DFT results

At the derived from HSE06, and from the study of a defect (r2SCAN+rVV10, against HSE06's band edges) level, substitutional chlorine on the sulfur site (Cl_S) in 2H-tungsten disulphide (P6_3/mmc) shows a formation energy of ionised Cl at the conduction-band bottom of 2.05 eV.